Calculated properties

We ran harmonic transition-state theory on RPBE//rev-vdW-DF2 on the reaction SiClI* → SiI* + Cl* on Si-terminated C49-TiSi2(021) (axes a < c < b) (remark: the saddle has no imaginary mode on a rigid slab; the surface itself rearranges) and found that its log₁₀ of the forward rate constant k<sub>f</sub> (s⁻¹) at 200 °C is 7.8, its log₁₀ of the forward rate constant k<sub>f</sub> (s⁻¹) at 300 °C is 8.6, its log₁₀ of the forward rate constant k<sub>f</sub> (s⁻¹) at 400 °C is 9.1 and its log10 of the reverse rate constant in s⁻¹ at 300 °C, per site at unit coverages is 3.4.

When SiH<sub>4</sub>* → SiH<sub>3</sub>* + H* on the Si-terminated Mo<sub>3</sub>Si(110) surface is calculated with harmonic transition-state theory on r2SCAN+rVV10//rev-vdW-DF2 (remark: the same calculation in rev-vdW-DF2 missed its lab check on barriers), the log₁₀ of the forward rate constant k<sub>f</sub> (s⁻¹) at 200 °C is 11.3, the log₁₀ of the forward rate constant k<sub>f</sub> (s⁻¹) at 300 °C is 11.7, the log₁₀ of the forward rate constant k<sub>f</sub> (s⁻¹) at 400 °C is 12.0, the log10 of the reverse rate constant in s⁻¹ at 300 °C, per site at unit coverages is 11.8 and the log10 of the reaction probability per incident gas molecule at 300 °C is 0.0.

We ran harmonic transition-state theory on optB88-vdW//rev-vdW-DF2 on CH<sub>2</sub>N_ad → CH<sub>2</sub>_ad + N_ad on RhSi(011) (MnP-type, Si-terminated, axes b < a < c) (remark: the same calculation in rev-vdW-DF2 missed its lab check on barriers) and found that its log₁₀ of the forward rate constant k<sub>f</sub> (s⁻¹) at 200 °C is -9.3, its log₁₀ of the forward rate constant k<sub>f</sub> (s⁻¹) at 300 °C is -5.6, its log₁₀ of the forward rate constant k<sub>f</sub> (s⁻¹) at 400 °C is -3.0 and its log10 of the reverse rate constant in s⁻¹ at 300 °C, per site at unit coverages is 3.3.

We ran harmonic transition-state theory on optB88-vdW//rev-vdW-DF2 on the reaction Ni(iPr-amd)2* → Ni(CH3CH(CH2)NC(CH3)NCH(CH3)CH3)(iPr-amd)* + H* on Al/Ni-terminated NiAl(110) precovered with 8.5 H per nm² (1.64 nm² cell, iPr-amd: N,N'-diisopropylacetamidinate) (remark: the same calculation in rev-vdW-DF2 missed its lab check on clean surfaces' barriers; may be too fast, as any rise to the separated fragments isn't counted) and found that its log₁₀ of the forward rate constant k<sub>f</sub> (s⁻¹) at 200 °C is 1.3, its log₁₀ of the forward rate constant k<sub>f</sub> (s⁻¹) at 300 °C is 3.5 and its log₁₀ of the forward rate constant k<sub>f</sub> (s⁻¹) at 400 °C is 5.0.